ωB97M-V//ωB97X-D3(BJ) run on gaseous iPr⁻, anion of: isopropyl radical (remark: more diffuse functions might bind the anion more; the ion is at best metastable) finished: ground-state multiplicity = 1
LAK ΔSCF on r2SCAN geometries run on a-GaZnO (Ga:Zn = 1:5), O atom (neighbours Ga at 1.84 Å (which has 3 O), Zn at 1.98 Å (4 O), Zn at 2.01 Å (4 O), Zn at 2.26 Å (5 O); 2.86 Å from the defect) at an O vacancy (charge 0; the missing O was bonded to 2 Ga and 1 Zn; nearest metals Ga at 1.4 Å, Ga at 1.6 Å, Zn at 1.7 Å, Zn at 3.3 Å and Zn at 3.4 Å) (remark: not checked against measurements; a learned potential made the glass) finished: O 1s chemical shift in binding energy, referenced to the average of all O sites in the defect-free film = -0.24 eV
DFT (r2SCAN) run on wurtzite GaN (P63mc), Li on Ga's site, net spin 1 μB at charge -1 and 0 μB at charge -2 (remark: from an extrapolated curve; such barriers missed their lab check, and real ones can be far lower) finished: Marcus barrier height for electron trapping at the defect with charge -1 = 0.89 eV, Marcus barrier height for hole trapping at the defect with charge -2 = 0.05 eV
rev-vdW-DF2 run on CHCHCHCCH adsorbed on the Cu (111) facet finished: smallest bond length between C of the adsorbate and Cu of the surface = 2.03 angstrom, length of the longest C-H bond within the adsorbed species = 1.11 angstrom, maximum C-C bond length within the adsorbate = 1.43 angstrom